HSE06 gives the (10-10) surface of Cu3Sn (space group P63/mmc) (4.8 Å film) a computed bandgap energy of 0.00 eV. Measurements on bulk Cu3Sn (phase not stated) find a band gap of 0 eV (a metal, no gap). vdW-DF3-opt1 gives a (11-20) surface slab of As1 Au1 Bi2 (film thickness ~10 Å, plane indexed on the ordered lattice, Ni replacing the outermost Au atoms) a computed bandgap energy of 0.00 eV. HISS predicts that a (110) film of Mg2Cr2O7 (about 15 Å thick (on the ordered crystal's own axes)) has a computed bandgap energy of 1.49 eV. HSE06 gives the (010) surface of TaMo (space group C2/m) (6.8 Å film) a computed bandgap energy of 0.00 eV. HSE06 gives Al2 Ni1 Sr1(11-20) (space group R-3m) (6.3 Å thin film) a computed bandgap energy of 0.00 eV. HSE06 predicts that Mo1 Ru2 Ti3(110) (space group P4/mmm) (8.7 Å thin film) has a computed bandgap energy of 0.00 eV. HSE06 predicts that the (110) surface of Y5Bi4Te (space group I4/m) (13.9 Å film) has a computed bandgap energy of 0.00 eV. HISS+SOC predicts that F6 Sn1 Sr1(001) (space group Fm-3m) (8.7 Å thin film) has a computed bandgap energy of 8.86 eV. sX-LDA gives L12 TaIr3 (space group Pm-3m) a computed bandgap energy of 0.00 eV. HSE06 gives In3GaTeSeS2 (space group Pm) a computed bandgap energy of 1.46 eV. HSE06 gives As1 Ca1 H1 Mn1(100) (space group P4/nmm) (5.7 Å thin film) a computed bandgap energy of 0.00 eV. BEEF-vdW predicts that Ge1 Hf1 Mo1(001) (space group Pnma) (12.4 Å thin film) has a computed bandgap energy of 0.00 eV. HSE06 predicts that Ag1 Mg4 Y1 (space group Pmma) has a computed bandgap energy of 0.00 eV. LDA gives a 2D form of Sb1 Se2 (space group C2/m) (N = 2 layers) a computed bandgap energy of 0.81 eV. HISS+SOC gives the (010) surface of In2Ga3P2Sb3 (space group Cm) (8.5 Å film) a computed bandgap energy of 1.67 eV. r2SCAN+SOC gives Cu5 Ir1 Zr6(010) (space group Cmmm) (13.6 Å thin film) a computed bandgap energy of 0.00 eV. HSE06+D3 gives a 2D form of Pd1 Se4 Sn1 (space group C2/m) (N = 2 layers) a computed bandgap energy of 1.09 eV. PBEsol predicts that the (11-20) surface of Pd2AuAgSn4 (space group P-3m1) (10.4 Å film) has a computed bandgap energy of 0.00 eV. r2SCAN predicts that Cu2 Ga1 Rh1 Sc4 (space group R-3m) has a computed bandgap energy of 0.00 eV. HSE06 predicts that the (001) surface of RaCrS2 (space group P4/nmm) (9.1 Å film) (remark: doubtful) has a computed bandgap energy of 0.99 eV. HSE06 gives Ru1 Ti2(110) (space group Cmcm) (8.9 Å thin film) a computed bandgap energy of 0.00 eV. HSE12s gives Li2 Se2 Sr1(11-20) (space group P-3m1) (10.7 Å thin film) a computed bandgap energy of 3.53 eV. HSE12s gives Ca2 La1 Zn3(101) (space group P4/mmm) (10.3 Å thin film) a computed bandgap energy of 0.00 eV. LDA gives BaPbCl4 (space group P4/mmm) a computed bandgap energy of 3.01 eV.